Simulation summary

PBEsol predicts that the zirconium titanium oxide ZrTi3O8 [P-4m2] (under uniaxial strain of +0.75% in the [110] direction) has a cell parameter a of 3.837 Å, a lattice parameter c of 9.835 Å, a density of 4.161 g/cc, an average nearest-neighbour interatomic distance of 1.965 Å, a shortest center-to-vertex distance in the Zr coordination polyhedron of 2.012 Å and a distance from Zr to its farthest first-shell neighbor of 2.190 Å.
In experiments on HfS (P-6m2), a = 3.375, c = 3.435 Å (hexagonal). r²SCAN gives WC-type hafnium monosulfide a cell parameter a of 3.388 Å, a lattice parameter c of 3.425 Å, a density of 10.27 g/cc and an average nearest-neighbour interatomic distance of 2.600 Å.
In the lab, BPO4 (I-4) shows a = 4.334 Å (high-cristobalite type) and a density of 2.807 g/cm³ (tetragonal, X-ray density, hydrothermally grown). PBEsol gives cristobalite-type BPO4 [I-4] a cell parameter a of 4.385 Å, a lattice parameter c of 6.674 Å, a density of 2.738 g/cc, an average nearest-neighbour interatomic distance of 1.478 Å, a shortest center-to-vertex distance in the B coordination polyhedron of 1.466 Å and a distance from B to its farthest first-shell neighbor of 1.466 Å.
PBEsol gives the indium aluminum tin oxide InAlSn2O6 [R3] (-0.5% (0001) biaxial strain) a cell parameter a of 5.414 Å, a lattice parameter c of 14.50 Å, a density of 6.433 g/cc, an average nearest-neighbour interatomic distance of 2.003 Å, a shortest center-to-vertex distance in the Sn coordination polyhedron of 2.061 Å and a distance from Sn to its farthest first-shell neighbor of 2.238 Å.
PBE gives C5NbSi4 [I-4m2] (under uniaxial strain of -0.5% in the [001] direction) a cell parameter a of 3.142 Å, a lattice parameter c of 22.77 Å, a density of 3.920 g/cc, an average nearest-neighbour interatomic distance of 1.922 Å, a shortest center-to-vertex distance in the Nb coordination polyhedron of 2.082 Å and a distance from Nb to its farthest first-shell neighbor of 2.082 Å.
PBE predicts that CGe3Ru4 [R3] (under uniaxial strain of +0.5% in the [0001] direction) has a cell parameter a of 7.062 Å, a lattice parameter c of 7.748 Å, a density of 9.441 g/cc, an average nearest-neighbour interatomic distance of 2.193 Å, a shortest center-to-vertex distance in the C coordination polyhedron of 2.045 Å and a distance from C to its farthest first-shell neighbor of 2.125 Å.
r²SCAN predicts that intermetallic Ta3Al5 [Pmmm] has a cell parameter a of 3.851 Å, a b lattice parameter of 4.058 Å, a lattice parameter c of 8.242 Å, a density of 8.739 g/cc, an average nearest-neighbour interatomic distance of 2.759 Å and a shortest center-to-vertex distance in the Al coordination polyhedron of 2.719 Å.
PBEsol predicts that MnFeCo2Ni4 [Pmm2] (+1.5% biaxial strain in the (001) plane) has a cell parameter a of 3.529 Å, a b lattice parameter of 3.543 Å, a lattice parameter c of 6.874 Å, a density of 8.952 g/cc, an average nearest-neighbour interatomic distance of 2.450 Å and a shortest center-to-vertex distance in the Ni coordination polyhedron of 2.433 Å.
PBEsol predicts that the hafnium titanium oxide HfTi3O8 [C2/m] (+2% (100) biaxial strain) has a cell parameter a of 9.037 Å, a b lattice parameter of 6.149 Å, a lattice parameter c of 4.747 Å, a density of 5.667 g/cc, an average nearest-neighbour interatomic distance of 1.976 Å and a shortest center-to-vertex distance in the Ti coordination polyhedron of 1.954 Å.
PBEsol predicts that the barium bismuth tantalum sulfide Ba2BiTaS6 [Fm-3m] (at 8 GPa) has a cell parameter a of 9.823 Å, a density of 6.005 g/cc, an average nearest-neighbour interatomic distance of 2.595 Å, a shortest center-to-vertex distance in the S coordination polyhedron of 2.349 Å, a distance from S to its farthest first-shell neighbor of 2.563 Å and a ΔV/V of -8.994 %.
PBEsol predicts that the scandium gallium boride ScGa3B3 [R3m] (remark: doubtful) has a cell parameter a of 7.789 Å.
PBEsol gives LiLaZn4Ge4 [P4mm] a cell parameter a of 4.229 Å, a lattice parameter c of 10.50 Å, a density of 6.169 g/cc, an average nearest-neighbour interatomic distance of 2.604 Å, a shortest center-to-vertex distance in the Ge coordination polyhedron of 2.380 Å and a distance from Ge to its farthest first-shell neighbor of 2.601 Å.
PBE+U predicts that TiMnO3F2 [P21/m] has a cell parameter a of 3.660 Å, a b lattice parameter of 9.859 Å, a lattice parameter c of 5.271 Å and an angle between the a and c axes of the conventional cell of 106.2 deg.
PBE+U gives B3Li3MnO7 [P-1] a cell parameter a of 3.326 Å, a b lattice parameter of 8.716 Å and a lattice parameter c of 9.966 Å.
r²SCAN gives the hafnium zirconium oxide HfZr3O8 [C2/m] (at 4 GPa) a cell parameter a of 11.85 Å, a b lattice parameter of 3.572 Å, a lattice parameter c of 6.188 Å, a density of 7.470 g/cc, an average nearest-neighbour interatomic distance of 2.178 Å and a shortest center-to-vertex distance in the Hf coordination polyhedron of 2.169 Å.
LDA gives Li2TeO3 [Cc] (-0.5% biaxial strain in the (100) plane) a cell parameter a of 5.415 Å, a b lattice parameter of 9.205 Å, a lattice parameter c of 6.077 Å, a density of 4.500 g/cc, an average nearest-neighbour interatomic distance of 1.908 Å and a shortest center-to-vertex distance in the O coordination polyhedron of 1.884 Å.